Calculations on the (11-20) facet of Cr1 Na1 Se2 (space group R-3m) (slab thickness = 7.4 Å) with r²SCAN+rVV10 (remark: doubtful: it includes the strain energy of another functional's geometry) yield a surface energy of 0.89 J/m².
With SevenNet-l3i5 (machine-learned potential), we obtain for Hf6ZrTiN8 (space group Cm) a formation energy of -1.73 eV per atom.
Calculations on Hg2 Mg1 Se6 Zn3 (space group P1) with HSE06@PBE yield a theoretical band gap of 1.46 eV.
With DFT (PBE), we obtain for the (100) surface of Hf2Ag (space group I4/mmm) (8.0 Å film) a work function of 3.47 eV.
Calculations on the (010) surface of Nb2Cr2CN (space group P21/m) (9.1 Å film) with DFT (PBEsol) (remark: doubtful) yield a mean distance to the nearest neighbour of 2.014 Å and a distance between the film's outermost nuclei of 7.762 Å.
With PET-OMat-S (machine-learned potential), we obtain for Pt6GaSn (space group P4/mmm) a volume of 16.0 Å³ per atom.
Calculations on Sb1 Sc1 Se2 Te1 (space group R3m) with DFT-LDA (remark: doubtful: the gap is so narrow that the bands may be inverted) yield a mean electron effective mass of 0.86 electron masses.
Calculations on a sheet of ZrNCl (space group R-3m) (1 layer) with rev-vdW-DF2 yield an electron affinity of 4.94 eV.
With PBE+D3(BJ), we obtain for ordered Al0.25In0.75N (space group P63mc) (remark: doubtful: it includes the strain energy of another functional's geometry) an energy of mixing from InN and AlN in the P63mc structure of 25.83 meV/atom.
With rev-vdW-DF2, we obtain for ordered ZrSe1.25S0.75 (space group P1) a theoretical band gap of 0.46 eV.
With vdW-DF-cx, we obtain for a two-dimensional (2D) nanosheet of ordered InSe0.5S0.5 (space group P-3m1) (1 ML) a theoretical smallest direct gap of 1.758 eV.
With DFT (r2SCAN), we obtain for ordered K0.5Li0.5NbO3 (space group R3) a mean electron effective mass of 1.06 electron masses.